DFT results

When PtNi3Si4 in #146 is calculated with r²SCAN, the mean density of states in a window of roughly ±0.4 eV centred on EF is 0.370 states/eV per atom.